First-principles data

Task: estimate the PBEsol on HSE06 geometries result for Li on the Ga site complexed with Ca on the Ga site (Li_Ga–Ca_Ga) in wurtzite GaN (charge -2, spin 1/2, about Cs symmetry, nucleus: Ga with 4 N at 1.92 to 1.96 Å, 4.65 Å from the atom with the most spin, mean of 2 alike).
Answer: quadrupole coupling eQVzz/h of ⁶⁹Ga 4.78 MHz and net spin on the atom (in its Voronoi cell) 0.003 electrons